DFT results

Al(CH$_{3}$)$_{3}$Br(ads) → Al(CH$_{3}$)$_{2}$Br(ads) + CH$_{3}$(ads) on Mo(110)
functional: harmonic transition-state theory on rev-vdW-DF2
remark: this method missed its lab check on barriers; an adsorbate has partly split; a pose with a barely broken bond is lower; the path may rise further; only an estimate, as no saddle converged; a reactant or product has no intact minimum; further bonds break past the saddle
log10(k$_{f}$/s⁻¹) at 200 °C: 10.3
log10(k$_{f}$/s⁻¹) at 300 °C: 10.5
log10(k$_{f}$/s⁻¹) at 400 °C: 10.7

dissociation of adsorbed RhO(CH$_{2}$CHCH$_{2}$) into adsorbed Rh(CH$_{2}$CHCH$_{2}$) and O on Rh(111)
functional: harmonic transition-state theory on optB88-vdW//rev-vdW-DF2
remark: the same calculation in rev-vdW-DF2 missed its lab check on barriers
log10(k$_{f}$/s⁻¹) at 200 °C: 11.1
log10(k$_{f}$/s⁻¹) at 300 °C: 11.4
log10(k$_{f}$/s⁻¹) at 400 °C: 11.6
lg(k$_{rev}$/s⁻¹) at 300 °C, site-normalised, unit coverages: 11.0